Calculated properties

| formula | case | theory | remark | result |
|---|---|---|---|---|
| non-crystalline In₂O₃ | O atom (bonded to 4 In; 2.71 Å from the defect) at an O vacancy (charge +2; the missing O was bonded to 4 In; nearest metals In at 1.9 Å, In at 2.3 Å, In at 2.6 Å, In at 2.8 Å and In at 3.0 Å) | HSE06 on r²SCAN geometries | such values missed their lab check; a learned potential made the glass | quadrupole coupling C_Q of ¹⁷O 3.44 MHz |
| amorphous InGaZnO4 (cooled at 270 K/ps) | Zn atom (with a share of the trapped electrons; neighbours O at 1.97, 2.13 and 2.17 Å; nearest metal In at 2.63 Å; 1.83 Å from the defect) at an O vacancy holding one H (charge -1; as H on metal; the missing O was bonded to 2 In, 1 Ga and 1 Zn; nearest metals Zn at 1.8 Å, In at 1.8 Å, Ga at 1.9 Å, In at 2.7 Å and Ga at 3.3 Å) | DFT-r2SCAN | such values missed their lab check; a learned potential made the glass; it may ionize in a larger cell; metals trap two of the electrons, and in HSE06 such forms are almost never as stable as charge +1; includes a lasting rearrangement of the glass | quadrupole coupling C_Q of ⁶⁷Zn -16.9 MHz; field-gradient asymmetry η 0.54 |
| layered hexagonal phase of Al₀.₇₅Sc₀.₂₅N with a boron cation fraction of 8.33%, constrained to stay flat | in-plane lattice fixed to that of wurtzite (0001) at -1% biaxial strain, one Al₃₂Sc₁₂B₄N₄₈ special quasirandom structure | DFT (LDA) | not checked against measurements | lattice constant a 3.154 Å; lattice constant c 4.530 Å |
| Ru(0001) (clean surface) | reaction Ru(C6H6)(chd) → Ru(chd)* + C6H6* (Ru(C6H6)(chd) = (benzene)(1,3-cyclohexadiene)ruthenium) at a full inhibitor layer of butanethiol (bound by BuSH → C4H9S* + ½ H2; 5.7 per nm²), 1.57 nm² periodic slab, gas held at 10 Pa | transition-state theory on optB88-vdW//r²SCAN+rVV10 | not checked against measurements; a surface atom is drawn up, over an unknown barrier; from a constrained structure, not a true saddle; the final products' energy is unknown; the top may be a constrained point on the way into the layer; with estimated vibrations | log10 of the net rate per site in s⁻¹, ignoring competing reactions (150 °C) -76.9; log10 of the net rate per site in s⁻¹, ignoring competing reactions (250 °C) -62.5; log10 of the net rate per site in s⁻¹, ignoring competing reactions (350 °C) -52.6 |
| an isolated pair of neutral Be and Br atoms | lowest electronic state found, classical scattering by the repulsive part of the potential, by centre-of-mass energy | scalar-relativistic LDA | not checked against measurements | momentum-transfer cross section (at 100 eV) 2.16 Å²; momentum-transfer cross section (at 300 eV) 1.10 Å²; momentum-transfer cross section (at 1000 eV) 0.473 Å²; momentum-transfer cross section (at 3000 eV) 0.180 Å² |
| AlMe2Cl adsorbed on Si(111), with one H on each top Si atom | coverage 0.87 per nm², intact | r²SCAN+rVV10 | not checked against measurements | adsorption energy (against half a free [AlMe2Cl]2 molecule) 0.28 eV |
| α-cristobalite SiO₂(101) surface with 4.9 single silanol groups per nm² | band of the symmetric Ga-C stretch of CH3 bonded to Ga (mixed with the motion of the slab's own bonds; 2 modes per cell) at the reacting site after the step O-H* + GaMe3 → O-GaMe2* + CH4, in-plane cell area of 1.6 nm² | r²SCAN+rVV10 | not checked against measurements; the product may have lower forms; less sure, as it couples to atoms that were held | infrared intensity (per cell, field normal to the surface) 8.5 km/mol |
| scission of SiH₂F* into SiHF* and H* on the (100) face of the δ phase of Ni₂Si terminated by Ni (axes b < a < c) | - | harmonic transition-state theory on rev-vdW-DF2 | this method missed its lab check on barriers | log10 of the forward rate constant in s⁻¹ (200 °C) 10.5; log10 of the forward rate constant in s⁻¹ (300 °C) 11.1; log10 of the forward rate constant in s⁻¹ (400 °C) 11.5; log10 of the backward rate constant in s⁻¹ (300 °C, per site at unit coverages) 13.1 |
| near-surface outward diffusion of atomic F in the Si-terminated CoSi₂(111) slab | subsurface (up to 2.58 Å deep) → surface, most stable site of each, for the weakest-bound F at 4.0 atoms/nm² (2/cell), others still adsorbed | RPBE on rescaled rev-vdW-DF2 geometries | not checked against measurements; the thin clean slab is slightly more stable with its upper planes slid; metastable, as a structure with a displaced host atom lies lower | overall barrier (without zero-point energy) 0.94 eV |
| erbium-doped wurtzite AlN (8.33% of cation sites) | σ = 0, monodomain, single SQS configuration, Al₄₄Er₄N₄₈ | DFT-HSE06 | not checked against measurements | piezoelectric constant e33 1.71 C/m²; piezoelectric constant e31 -0.65 C/m²; piezoelectric constant e15 -0.32 C/m²; piezoelectric constant e31,f of a clamped film -1.27 C/m² |
| gaseous ClF3 | name: chlorine trifluoride | PBE0-D3(BJ)//ωB97X-D3(BJ) | not checked against measurements | vertical ionization energy 12.62 eV; adiabatic ionization energy 12.24 eV; vertical electron affinity 1.18 eV; adiabatic electron affinity 3.56 eV; anion vertical detachment energy 5.37 eV |
| the gas-phase dissociative electron attachment e⁻ + HfCp2(OH)2 → HfCp2(OH)⁻ + OH | - | PBE0-D3(BJ)//ωB97X-D3(BJ) | not checked against measurements | thermochemical threshold energy at 0 K 4.67 eV |
| CuAu-I ordered InGaAs₂ | hydrogen-hydrogen pair (Hᵢ–Hᵢ), alternating In and Ga (001) planes (real alloy largely random), charge state 0 | DFT-r2SCAN | - | Bader charge of As (mean over 4 atoms 2.7 Å from the defect's centre) -0.67 e; Bader charge of In (mean over 2 atoms 2.9 Å from the defect's centre) 0.71 e; Bader charge of In (mean over 2 atoms 3.0 Å from the defect's centre) 0.71 e; Bader charge of Ga (mean over 2 atoms 3.0 Å from the defect's centre) 0.68 e; Bader charge of As (mean over 4 atoms 4.8 Å from the defect's centre) -0.69 e; Bader charge of Ga (mean over 4 atoms 5.1 Å from the defect's centre) 0.68 e |
| baddeleyite-type hafnium(IV) oxide | barium-nitrogen pair (Ba_Hf–N_O), charge +2, at a 3-fold site of O, C1 symmetry, local vibrational mode: the 2nd highest of 2, an asymmetric O-N-O stretch | RPBE at r²SCAN's lattice | its lab check passed, but had no case like this | harmonic wavenumber 834 cm-1 |
| Rh (fcc) sigma-3 (111)[11̄0] symmetric tilt grain boundary containing F | solute coverage of one atom per 0.75 nm² | DFT-r2SCAN | only its sign was checked against measurements; the host has moments that may be an artifact | Rice-Wang change in the work of separation per solute atom (negative if embrittling) (solute left where the cleavage finds it) -2.57 eV; change in the work of separation per area (solute left where the cleavage finds it) -0.55 J/m² |
| bare Cu(111) | reaction [C5H4N]* + HfCp(NMe2)3 → NMe2* + [C5H4N]Hf(C5H5)(NMe2)2* (HfCp(NMe2)3 = (cyclopentadienyl)tris(dimethylamido)hafnium) at a full inhibitor layer of pyridine (bound by pyridine → C5H4N* + ½ H2; 4.7 per nm²), less one molecule per cell,, 1.48 nm² cell, gas at 10 Pa | transition-state theory on r²SCAN+rVV10 | not checked against measurements; a surface atom is drawn up, over an unknown barrier; from a constrained structure, not a true saddle; the final products' energy is unknown; with estimated vibrations | log10 of the net rate per site in s⁻¹, ignoring competing reactions (150 °C) -33.2; log10 of the net rate per site in s⁻¹, ignoring competing reactions (250 °C) -27.4; log10 of the net rate per site in s⁻¹, ignoring competing reactions (350 °C) -23.3 |